According to HSE06, a SrLaAuSTe2(010) slab in Cmcm (slab thickness = 21.6 Å) has an avg. NN distance rNN of 2.786 Å, a separation of the film's two opposite outermost atomic planes of 19.84 Å and a shortest nearest-neighbor distance of 2.632 Å. According to HSE06, a neutral gallium vacancy (next to 4 N) in Ga3Al3N4As2 in P3m1 (pure-element reservoirs, 36-atom supercell) (remark: doubtful: it includes the strain energy of another functional's geometry) has a formation enthalpy of 1.09 eV.